First-principles data

[LAK on r2SCAN geometries] indium gallium oxide (amorphous, 1 In per 1 Ga), metal with a share of the trapped electrons at an O vacancy holding one H (charge -1; with two electrons trapped on metals) (remark: such values missed their lab check, which had only other elements; a learned potential made the glass; some sites may ionize in a larger cell; some sites aren't minima in HSE06; some sites include a lasting rearrangement of the glass; most sites are probably less stable than at charge +1): average absolute ¹¹⁵In quadrupole coupling constant C_Q over 36 sites occupied by In = 295 MHz, minimum magnitude of the ¹¹⁵In quadrupolar coupling constant C_Q over 36 In sites = 133 MHz, magnitude of the ¹¹⁵In NQCC C_Q, highest of 36 In-occupied sites = 508 MHz, 1σ spread in the magnitude of C_Q(¹¹⁵In) across 36 In sites = 88 MHz, site-averaged magnitude of C_Q for ¹¹⁵In coordinated to 2 O (3 sites) = 420 MHz, site-averaged magnitude of C_Q for ¹¹⁵In coordinated to 3 O (9 sites) = 292 MHz
[DFT-r2SCAN] indium gallium oxide (amorphous, 3 In per 1 Ga), metal with a share of the trapped electrons at an O vacancy (charge 0) (remark: such values missed their lab check, which had only other elements; a learned potential made the glass; most sites may ionize in a larger cell; some sites aren't minima in HSE06; some sites include a lasting rearrangement of the glass): site-averaged magnitude of C_Q for ¹¹⁵In coordinated to 5 O (14 sites) = 195 MHz
[DFT-r2SCAN] indium zinc oxide (amorphous, 1 In per 5 Zn), metal with a share of the trapped electrons at interstitial H (charge -1; with two electrons trapped on metals) (remark: such values missed their lab check, which had only other elements; a learned potential made the glass; most sites may ionize in a larger cell; most sites include a lasting rearrangement of the glass; most sites are probably less stable than at charge +1): average absolute ¹¹⁵In quadrupole coupling constant C_Q over 14 sites occupied by In = 262 MHz, minimum magnitude of the ¹¹⁵In quadrupolar coupling constant C_Q over 14 In sites = 115 MHz, magnitude of the ¹¹⁵In NQCC C_Q, highest of 14 In-occupied sites = 408 MHz, 1σ spread in the magnitude of C_Q(¹¹⁵In) across 14 In sites = 98 MHz, site-averaged magnitude of C_Q for ¹¹⁵In coordinated to 3 O (7 sites) = 322 MHz, site-averaged magnitude of C_Q for ¹¹⁵In coordinated to 4 O (6 sites) = 198 MHz